Computed values

We ran HSE06 hybrid DFT on the germanium-nitrogen pair (GeIn–NO) in bixbyite diindium trioxide in #206 (charge +1, spin 1/2, on the In site with 6 O at a mean 2.18 Å, about C1 symmetry, nucleus: N with 1 Ge at 1.96 Å and 3 In at 2.21 to 2.50 Å, part of the defect and with the most spin) (remark: this charge is never the stable one) and found that its PAW-sphere p spin population of the atom is 0.531 electrons. We ran HSE06 hybrid DFT on gallium-site lithium (LiGa) in wurtzite gallium mononitride in #186 (charge 0, spin 1, about Cs symmetry, nucleus: N with 3 Ga at 1.89 to 1.91 Å and 1 Li at 1.91 Å, 3.4 Å from the atom with the most spin, mean of 2 alike) and found that its PAW-sphere p spin population of the atom is 0.043 electrons. When Ga on Zn's site next to a vacancy of Zn in InGaZnO4 in P2/m (Ga and Zn ordered in rows, charge 0, spin 1/2, about Cs symmetry, nucleus: O with 3 In at 2.22 Å, with the most spin) is calculated with HSE06 hybrid DFT (remark: this charge is never the stable one), the PAW-sphere p spin population of the atom is 0.683 electrons. When titanium-site iron (FeTi) in rutile titanium(IV) oxide (charge +2, spin 2, about Cs symmetry, nucleus: O with 1 Fe at 1.90 Å and 2 Ti at 1.95 to 2.00 Å, 1.9 Å from the atom with the most spin, mean of 2 alike) is calculated with HSE06 hybrid DFT, the PAW-sphere p spin population of the atom is 0.033 electrons. We ran HSE06 hybrid DFT on nitrogen-site phosphorus (PN) in β-trisilicon tetranitride (charge +1, spin 1/2, on the N site with 3 Si at a mean 1.73 Å, about C3h symmetry, nucleus: N with 3 Si at 1.71 to 1.74 Å, 2.99 Å from the atom with the most spin, mean of 6 alike) (remark: this charge is never the stable one) and found that its PAW-sphere p spin population of the atom is 0.007 electrons. When the vacancy-hydrogen pair (V_Si–H_i) in Si2N2O (disilicon dinitride oxide) in #36 (charge -2, spin 1/2, about C1 symmetry, nucleus: N with 3 Si at 1.72 to 1.75 Å, 2.65 Å from the atom with the most spin) is calculated with HSE06 hybrid DFT, the PAW-sphere p spin population of the atom is 0.057 electrons. We ran HSE06 hybrid DFT on hafnium-site nickel (NiHf) in m-hafnium(IV) oxide (charge 0, spin 1, about C1 symmetry, nucleus: O with 3 Hf at 2.04 to 2.18 Å, 4.02 Å from the atom with the most spin) (remark: the ground state is unsure) and found that its PAW-sphere p spin population of the atom is 0.039 electrons. We ran HSE06 hybrid DFT on the carbon-vacancy pair (CAl–VAl) in α-aluminum(III) oxide (charge +2, spin 2, about C1 symmetry, nucleus: O with 4 Al at 1.87 to 2.00 Å, 4.9 Å from the atom with the most spin) (remark: the ground state is unsure) and found that its PAW-sphere p spin population of the atom is 0.129 electrons. When tin-site iron (FeSn) in rutile tin(IV) oxide in #136 (charge 0, spin 2, about D2h symmetry, nucleus: O with 2 Sn at 2.03 to 2.04 Å and 1 Fe at 2.06 Å, 2.06 Å from the atom with the most spin, mean of 2 alike) is calculated with HSE06 hybrid DFT, the PAW-sphere p spin population of the atom is 0.085 electrons. When interstitial N in α-quartz SiO2 in P3221 (charge 0, spin 1/2, about C1 symmetry, nucleus: O with 2 Si at 1.60 to 1.61 Å, 2.65 Å from the atom with the most spin) is calculated with HSE06 hybrid DFT, the PAW-sphere p spin population of the atom is 0.006 electrons. We ran HSE06 hybrid DFT on a vacancy of Hf next to a vacancy of O in HfZrO4 in Pc (polar orthorhombic phase, Hf and Zr in alternate (001) planes, charge -1, spin 1/2, on the O site with 2 Hf and 1 Zr at a mean 2.11 Å, about C1 symmetry, nucleus: O with 2 Zr at 2.04 to 2.15 Å and 1 Hf at 2.07 Å, 2.72 Å from the atom with the most spin) (remark: this charge is never the stable one) and found that its PAW-sphere p spin population of the atom is 0.013 electrons. When zinc-site silver (AgZn) in wurtzite zinc monoxide in #186 (charge +1, spin 1, about Cs symmetry, nucleus: O with 3 Zn at 1.95 to 2.00 Å and 1 Ag at 2.09 Å, 2.09 Å from the atom with the most spin, mean of 2 alike) is calculated with HSE06 hybrid DFT, the PAW-sphere p spin population of the atom is 0.172 electrons.